First-principles data

Crystal  Space group  Case  Functional  Result
ZB InP  -  P_In-Mg_In complex, charge 0, spin 1/2, about C1 symmetry  HSE06 hybrid DFT  spin population summed over all In atoms 0.14 electrons; spin population summed over all Mg atoms 0.00 electrons; spin population summed over all P atoms 0.85 electrons
bixbyite In2O3  Ia-3, no. 206  Pd_In defect, charge 0, spin 1/2, on the In site with 6 O at a mean 2.18 Å, about Ci symmetry  DD-PBE0 on HSE06 geometries  spin population summed over all In atoms 0.01 electrons; spin population summed over all O atoms 0.35 electrons; spin population summed over all Pd atoms 0.64 electrons